Calculated properties

r²SCAN+rVV10 predicts that GeO (Pmn21, no. 31) (at 600 K) has an a-axis κph within one 100 nm crystallite of 8.1 W/m-K, a lattice thermal conductivity along the b axis within a single 100 nm grain of 1.1 W/m-K and a lattice thermal conductivity along the c axis within a single 100 nm grain of 3.4 W/m-K.

r²SCAN+U gives PdCoTeO6 (P-31c, no. 163) (at 300 K) an a-axis κph within one 100 nm crystallite of 9.8 W/m-K, a lattice thermal conductivity along the b axis within a single 100 nm grain of 9.8 W/m-K and a lattice thermal conductivity along the c axis within a single 100 nm grain of 5.1 W/m-K.